DFT results

When W3MoO12 in I4mm (at 6 GPa) is calculated with GW (G0W0@HSE06), the theoretical smallest valence-to-conduction band gap at the same k-point is 1.462 eV.
When orthorhombic MgBeZn3Se5 in Imm2, orthorhombic is calculated with DFT (r2SCAN), the theoretical smallest valence-to-conduction band gap at the same k-point is 2.448 eV.
We ran HSE06+D3 on triclinic C8H6N2O2S4 in P-1, triclinic (P = 1 GPa) and found that its theoretical smallest valence-to-conduction band gap at the same k-point is 1.896 eV.
We ran HSE06+D3(BJ) on triclinic C38H40Cl6N6O2S2 in P-1, triclinic (P = 1 GPa) and found that its theoretical smallest valence-to-conduction band gap at the same k-point is 1.007 eV and its directional harmonic mean hole mass ⟨1/mh*⟩⁻¹ is 0.851 mₑ.